| formula | symmetry | case | functional | energy relative to the unstrained cell [meV/atom] | uniaxial stress, positive in tension [GPa] |
|---|---|---|---|---|---|
| SnSSe | C2/m | -1% uniaxial strain along [010] | DFT (LDA) | 0.788 | -1.064 |